Calculated properties

Formula, Theory, Remark, "Vacancy-mediated migration barrier of substitutional Pt on Ru sites, as an Pt–vacancy pair [eV]"
Pt diffusion in bulk hcp Ru, r²SCAN, this method missed its lab check, 2.43